Computed values

clean W(110), reaction Hf(NMe2)4 → C8H23HfN4* + H* (by C-H scission; Hf(NMe2)4 = tetrakis(dimethylamido)hafnium) at a full inhibitor layer of butanal (bound by butanal → C4H7O* + ½ H2; 4.0 per nm²), lateral cell area 1.48 nm², under 10 Pa of gas
functional: transition-state theory on rev-vdW-DF2//r2SCAN+rVV10
remark: not checked against measurements; an unconfirmed saddle; with estimated vibrations
activation energy of the reaction from the adsorbed state, from the local Arrhenius slope at 250 °C: 1.23 eV
log10 of the forward rate constant from the adsorbed state (s⁻¹) at 250 °C: -3.3
log10 of the reaction probability at 250 °C: -18.0

RuSi (Pm-3m, no. 221), B at a vacancy trap on the Ru sublattice, B with 2 Si and 4 Ru neighbors, host Si shifted off the regular lattice positions
functional: DFT (r2SCAN)
net Bader charge of boron: -1.18 e
QTAIM atomic basin volume of B: 9.0 Å³

TaC (Fm-3m, no. 225), diffusion of interstitial gold
functional: DFT (r2SCAN)
Bader charge of Au in the lowest-energy configuration: -0.96 e
magnetic moment of Au in the lowest-energy state: 0.0 Bohr magnetons
ground-state relaxation volume: 26.1 Å³
minimum Au-C distance in the ground state: 2.10 angstrom
minimum Au-Ta distance in the ground state: 2.51 angstrom

Ir (Fm-3m, no. 225), hop of a single Al impurity into an adjacent Ir vacancy, hop length 2.72 Å, hop vector (0, 0.5, 0.5) in units of the lattice vectors a, b, c
functional: RPBE
remark: not checked against measurements
energy barrier Eb: 0.63 eV

amorphous InGaZnO4 (cooled at 3 K/ps), O atom (bonded to 1 In and 2 Ga at 1.79 to 2.25 Å), defect-free, quenched sample 3
functional: LAK on r2SCAN geometries
remark: such values missed their lab check; a learned potential made the glass
¹⁷O quadrupolar coupling constant C_Q: 4.56 MHz

surface reaction Al(C2H5)3Cl* + Rh(CO)2* ⟶ Al(C2H5)2Cl* + Rh(C2H5)(CO)2* on the Al/Rh-terminated RhAl(110) slab
functional: harmonic transition-state theory on r2SCAN+rVV10//rev-vdW-DF2
remark: the same calculation in rev-vdW-DF2 missed its lab check on barriers; only an estimate, as no saddle converged
log10 of the forward rate coefficient in s⁻¹ per surface site at 200 °C, for unit coverages of the reactants: 6.0
log10 of the forward rate coefficient in s⁻¹ per surface site at 300 °C, for unit coverages of the reactants: 7.2
log10 of the forward rate coefficient in s⁻¹ per surface site at 400 °C, for unit coverages of the reactants: 8.0
log₁₀(k_−1/s⁻¹), reverse step, per site with θ = 1 for each reacting adsorbate, T = 300 °C: 2.7

SiH3 on clean Ru(0001), coverage 0.99 per nm², reacted: split into SiH (on Ru) and 2 × H (on Ru), 2 Si-H bonds opened
functional: vdW-DF2
remark: the same calculation in r2SCAN+rVV10 missed its lab check; other products may be lower
reactive adsorption energy from the gas (negative if exothermic): -3.13 eV

near-interface Si dangling bond (back bonds: 2 Si, 1 O) in Al2O3 on Si(001), 0.6 Å into the Si from interface 1, the upper (001) face of Si against Al2O3, total charge +1, reaction: Si-H + H in a bond of the channel → bare Si + H2
functional: HISS
remark: one path at one site in one model; an end point may not be fully relaxed; the path dips below its end; the same calculation in HSE06 missed its lab check
EFS − EIS: 0.34 eV

elementary step HCl* → Cl* + H* on N/Mo(110) (N precoverage 8.0 nm⁻²), surface cell area 1.12 nm²
functional: RPBE//rev-vdW-DF2
remark: any barrier to entering the layer is left out
apparent activation barrier, referenced to the gas-phase reactant: 0.91 eV

CH3⁺ + CF2 + 2e⁻ fragmentation channel of gas-phase CH3CF2 under electron impact, parent molecule: 1,1-difluoroethyl radical
functional: B2GP-PLYP-D3(BJ)//ωB97X-D3(BJ)
remark: not checked against measurements
thermochemical reaction threshold ΔE(0 K): 12.38 eV

MgBaSi (P4/nmm, no. 129), geometry optimized at the r²SCAN level
functional: DFT (r2SCAN)
remark: its Fermi surface is small, so slight doping could change this greatly
vF (Fermi-surface average): 4.53 ×10⁵ m/s

oxygen vacancy in amorphous indium–gallium–zinc oxide (In:Ga:Zn atomic ratio 2:1:2), average of all samples
functional: HSE06 (relaxed in HSE06)
remark: a learned potential made the glass; not checked against measurements; the RPA puts such levels lower in energy
E_CBM − ε(+2/0), each charge state in its own ground-state site: -0.25 eV

ZrSi2 (Cmcm, no. 63), titanium-on-zirconium substitution
functional: PBEsol + defect scattering theory
remark: not checked against measurements
orientationally averaged specific residual resistivity (dilute limit): 1.10 μΩ cm per at.%

monoclinic HfO2, barium-on-hafnium substitution, total spin moment of 1 μB in the -1 charge state and 0 μB in the -2 charge state
functional: DFT (r2SCAN)
remark: one charge is never the lowest (negative U); such values missed their lab check
E_rel (q = -1, from the q = -2 geometry): 0.79 eV
Huang–Rhys factor for lattice relaxation after the charge-state change -2 → -1, evaluated in charge state -1: 32
effective phonon energy at charge -1, -1/-2 configuration coordinate: 18 meV
E_rel (q = -2, from the q = -1 geometry): 1.43 eV
Huang–Rhys factor for lattice relaxation after the charge-state change -1 → -2, evaluated in charge state -2: 58
effective phonon energy at charge -2, -1/-2 configuration coordinate: 21 meV

gas-phase electron-impact dissociative ionization e + SiH2Br2 → SiH2Br⁺ + Br + 2e
functional: ωB97M-V//ωB97X-D3(BJ)
remark: not checked against measurements
thermochemical reaction threshold ΔE(0 K): 11.60 eV

reaction Ta((CH3)3CN)(N(CH3)2)3* → Ta((CH3)3CN)(CH3NCH2)(N(CH3)2)2* + H* on Si-terminated TaSi2(10-12)
functional: harmonic transition-state theory on RPBE//rev-vdW-DF2
remark: the reactant is unbound in this method, so this means little
log10(k1/s⁻¹), forward step, T = 200 °C: -3.4
log10(k1/s⁻¹), forward step, T = 300 °C: -0.6
log10(k1/s⁻¹), forward step, T = 400 °C: 1.4

capture of a free electron by vapor-phase AgCl(C2H4) with dissociation to AgCl⁻ + C2H4
functional: B2GP-PLYP-D3(BJ)//ωB97X-D3(BJ)
remark: not checked against measurements
thermochemical reaction threshold ΔE(0 K): -0.33 eV

HfZrO4 (Pc), C on O's site next to a vacancy of O, polar orthorhombic phase, Hf and Zr in alternate (001) planes, charge +1, spin 1/2, on the O site with 2 Hf and 2 Zr at a mean 2.19 Å and the O site with 2 Hf and 2 Zr at a mean 2.19 Å, about C1 symmetry, nucleus: C with 2 Hf at 2.15 to 2.19 Å and 2 Zr at 2.32 to 2.45 Å, part of the defect and with the most spin
functional: DD-PBE0 on HSE06 geometries
remark: this charge is never the stable one
¹³C isotropic hyperfine parameter a_iso: 36.1 MHz
¹³C anisotropic hyperfine parameter b (A∥ = a + 2b): 56.9 MHz
N↑ − N↓ in the atom's Voronoi cell: 0.682 electrons

HfO2 (polar orthorhombic, Pca2_1) co-doped with La on 12.5% and Ti on 6.25% of cation sites, with charge-compensating vacancies on 3.12% of the O sublattice, fully relaxed Hf26La4Ti2O62 supercell, one special quasi-random structure
functional: DFT (PBEsol)
remark: not checked against measurements; the polar phase is strongly distorted
average high-frequency dielectric constant ε∞: 5.16

a-SiO2 with a surface OH coverage of 4.1 per nm², reaction O-H* + InMe3 → O-InMe2* + CH4 (InMe3 = trimethylindium) at a full inhibitor layer of (dimethylamino)trimethylsilane (bound by SiMe3(NMe2) + H* → SiC3H9* + C2H7N; 2.8 per nm²), less one molecule per cell,, lateral cell area 1.45 nm², under 10 Pa of gas
functional: transition-state theory on HSE06-D3(BJ)//r2SCAN+rVV10
remark: not checked against measurements; one patch of a glass that a learned potential made; the slab has a lower form; with estimated vibrations
activation energy of the reaction from the adsorbed state, from the local Arrhenius slope at 250 °C: 0.80 eV
log10 of the forward rate constant from the adsorbed state (s⁻¹) at 250 °C: 5.5
log10(k_rev/s⁻¹) at 250 °C: -6.1
−kB d ln k_des/d(1/T) of the gaseous product at 250 °C: 0.14 eV
lg(k_des/s⁻¹) for gaseous product desorption, T = 250 °C: 11.9
log10 of the reaction probability at 250 °C: -7.0

amorphous In-Ga-Zn oxide (In:Ga:Zn = 4:2:3), O atom (bonded to 3 In and 1 Zn; 2.89 Å from the defect) at interstitial H (charge -1; as H on metal; nearest metals Zn at 1.7 Å, Zn at 1.8 Å, In at 2.4 Å, In at 3.2 Å and Ga at 3.2 Å)
functional: HSE06 on r2SCAN geometries
remark: such values missed their lab check; a learned potential made the glass; usually not the lowest form at this charge; includes a lasting rearrangement of the glass
¹⁷O quadrupolar coupling constant C_Q: 2.61 MHz

Si, diffusion of interstitial zinc, path: the lowest for long-range travel, charge +2
functional: DFT (PBEsol)
remark: the same calculation in r2SCAN missed its lab check
migration volume ΔVm = ∂Em/∂P: 3.5 Å³
rate of change of the diffusion barrier with equibiaxial tensile strain in the (001) plane: -25 meV/%
minimum strain derivative of the migration barrier over orientations, uniaxial stress along [110] (tensile strain positive): -19 meV/%
highest change in migration barrier per unit tensile strain over all orientations, uniaxial stress along [110]: -5 meV/%

zinc-blende BP (F-43m), W on B's site, charge +1, 2 unpaired electrons
functional: r2SCAN + T-matrix
remark: not checked against measurements; leaves out scattering by the defect's spin or reorientation
resonance frequency for phonon scattering: 2.8 THz

W-doped m-HfO2 (space group P21/c), 12.5% W and 6.25% charge-compensating vacancies on the cation sites, fully relaxed Hf26W4O64 supercell, one special quasi-random structure
functional: DFT (r2SCAN)
remark: not checked against measurements
average high-frequency dielectric constant ε∞: 4.68

MoP (P-6m2), Al migration by the vacancy mechanism, on Mo's site, paired with a vacancy of Mo
functional: DFT (r2SCAN)
remark: not checked against measurements; a structure wasn't relaxed in its final electronic state; a saddle isn't fully relaxed; activation energies built on it missed their lab check
Em in the (001) plane: 3.88 eV
upper limit on the migration energy for diffusion in all three dimensions: 5.51 eV
highest transition-state energy among the impurity hops, referenced to the ground-state impurity–vacancy complex: 0.55 eV

asymmetric 52.2° grain boundary (3 -4 0)/(2 -11 10) (Σ75) in fcc Cu
functional: DFT (r2SCAN)
remark: may depend on the cell's size
area-normalized excess volume: 0.21 angstrom
minimum Cu-Cu internuclear distance: 2.29 angstrom

NiSi2 (Fm-3m, no. 225)
functional: optB88-vdW//rev-vdW-DF2
remark: not checked against measurements
Gibbs energy of formation, harmonic approximation, 200 °C: -0.249 eV atom⁻¹
Gibbs energy of formation, harmonic approximation, 300 °C: -0.250 eV atom⁻¹
Gibbs energy of formation, harmonic approximation, 400 °C: -0.251 eV atom⁻¹

non-crystalline In–Ga–Zn oxide with [In]:[Ga]:[Zn] = 2:1:1, O atom (bonded to 4 In; 2.96 Å from the defect) at interstitial H (charge -1; as a hydroxyl; nearest metals Ga at 2.4 Å, In at 2.7 Å, In at 2.7 Å, In at 2.8 Å and In at 2.8 Å)
functional: HSE06 on r2SCAN geometries
remark: such values missed their lab check; a learned potential made the glass; metals trap two of the electrons, and in HSE06 such forms are almost never as stable as charge +1
¹⁷O quadrupolar coupling constant C_Q: 2.28 MHz

[Ni(C2H6O7P2)(H2O)4] (solvent: water), octahedral, triplet, ligand bound by 2 phosphoryl O, protonated at alcohol O and phosphoryl O ×2; ligand, in any protonation state: 1-hydroxyethane-1,1-diphosphonate
functional: B3LYP-D4/C-PCM with no outer waters
shortest bond length from Ni to the ligand's phosphoryl O: 2.074 Å
longest bond length from Ni to the ligand's phosphoryl O: 2.079 Å
d(Ni–OH2): 2.102 angstrom

silicon wet-etch step in which aqueous H3PO4 breaks the Si-O bond of the model cluster Si(SiH3)3-OH, 3 more waters included explicitly, 1 mol dm⁻³ etchant, proceeds directly with no adduct
functional: PBE0-D3(BJ)/SMD//B3LYP-D4
remark: this method missed its lab check
ΔG‡(25 °C, largest rise from reactants or any earlier minimum): 59.8 kJ/mol
log10 k (Eyring, per bond, k in s⁻¹, 25 °C, 1 M etchant): 2.3

4-layer stack of WSi2N4 in AbBcBbA BcCaCcB CaAbAaC AbBcBbA stacking, stacking written from the bottom layer up, anion sites capitalized
functional: DFT (LDA)
remark: not checked against measurements
vdW gap d_vdW between layers 1 and 2 from the bottom (atomic plane to atomic plane): 2.999 angstrom
vdW gap d_vdW between layers 2 and 3 from the bottom (atomic plane to atomic plane): 2.998 angstrom
vdW gap d_vdW between layers 3 and 4 from the bottom (atomic plane to atomic plane): 2.999 angstrom

monoclinic P21/c HfO2 with 3.12% cation-site Ca doping and 1.56% of O sites vacant for charge compensation, fully relaxed Hf31CaO63 supercell, one special quasi-random structure
functional: DFT (LDA)
remark: not checked against measurements
total energy difference with respect to the polar Pca2_1 polymorph: -43.2 meV per formula unit